Simulation summary

r2SCAN run on amorphous InGaZnO4 of low density (5.24 g/cm³), O atom (neighbours Ga at 1.80 Å (which has 4 O), Ga at 1.94 Å (5 O), Zn at 1.99 Å (3 O); 3.05 Å from the defect) at interstitial H (charge -1; as H on metal; nearest metals Zn at 1.7 Å, Zn at 1.8 Å, Zn at 3.5 Å, Ga at 3.6 Å and In at 3.7 Å) (remark: not checked against measurements; a learned potential made the glass; usually not the lowest form at this charge; includes a lasting rearrangement of the glass; without the cell's charged background, about 0.2 eV higher per unit of positive charge; with the core hole its sign may differ) finished: O 1s BE shift (initial state only) vs. mean O BE of the defect-free film = -0.40 eV, O 1s BE shift (initial state only, same atom, defective minus pristine) = -0.45 eV
HISS run on interfacial Si dangling bond with two Si and one Ge neighbours at HfO2/SiO2 on Si0.75Ge0.25(001) coherently strained to Si, 0.4 Å into the Si0.75Ge0.25 from interface 1, the upper (001) face of Si0.75Ge0.25 against SiO2, total charge +1, reaction: Si-H + H in a bond of the channel → bare Si + H2 (remark: one path at one site in one model; the same calculation in HSE06 missed its lab check) finished: reverse reaction barrier = 0.59 eV